Ta$_2$CB in P-3m1, trigonal by DFT-PBEsol -> ΔE$_f$ -0.18 eV/atom
TaV5Sn6 in Immm by GAM (remark: doubtful: it includes the strain energy of another functional's geometry) -> energy relative to the composition-weighted average of VSn and TaSn in their P6/mmm forms 15.88 meV per atom
AgCu$_3$Cs$_4$ in Pmm2, orthorhombic, +2% biaxial strain in the (001) plane, other dimensions held by DFT-r2SCAN -> minimum optical phonon frequency ω$_{min}$ at the Γ point (imaginary modes negative) 14.04 cm^-1
BiAuSrBa in F-43m, cubic by EV93 -> harmonic mean of the directional hole effective masses 0.230 m₀